Computed values

SiO2 zeolite TON with 4 bridging CF2 groups / PBE perturbation theory for the electronic part and Born charges, with r²SCAN-D4 force constants / DC dielectric constant 3.66
LAU-framework SiGeO4 with 2 –CF2– linkages / PBE perturbation theory for the electronic part and Born charges, with r²SCAN-D4 force constants / DC dielectric constant 3.98
SiO2 zeolite TON with 0 bridging CH2 groups / PBE-D3 / DC dielectric constant 3.62 / H2O binding energy (BE) 32.9 kJ/mol / ρ 1.98 g/cm³